DFT results

| crystal | symmetry | system | functional | calculated VBM–CBM gap [eV] | experiment |
|---|---|---|---|---|---|
| 2H-tin disulfide | - | - | HSE12s | 2.34 | band gap 2.2 eV (n-type) |
| yttrium orthoaluminate | R-3c, rhombohedral | (0001)-plane biaxial strain: +1.2% | WC | 4.92 | - |
| Mg₂ZnO₃ | P-6m2, hexagonal | +2% (0001) biaxial strain, out-of-plane dimension fixed | PBEsol+U | 1.96 | - |
| SrLa₂ZrO₆ | R-3, rhombohedral | - | r2SCAN | 4.60 | - |
| Sc2YAl2N5 | R3m | +3% biaxial strain in the (0001) plane | r2SCAN | 0.62 | - |
| Cs₅H₄F | C2/m, monoclinic | - | HISS | 3.99 | - |
| Pd₂CuAl₄ | P4/mmm, tetragonal | - | HSE06 | 0.00 | - |
| Pb2MgS3 | P-3m1 | - | HSE06 | 0.94 | - |